Q: What does DFT (r2SCAN) give for tetragonal SrFe₄Si₂P₂ (space group I4/mmm)?
A: The ΔH_f is -0.2 eV/atom.

Task: estimate the r²SCAN+U result for trigonal SrFe₈Sc₄V₂O₂₄ (space group P3̄m1).
Answer: ΔH_f -2.5 eV/atom

Q: What does DFT (r2SCAN) give for trigonal cerium europium erbium nitride (Ce₃EuErN₅) (space group P3̄m1)?
A: The ΔH_f is -1.7 eV/atom.

Q: What does DFT (r2SCAN) give for orthorhombic K₂HgSn intermetallic (space group Cmcm)?
A: The ΔH_f is -0.3 eV/atom.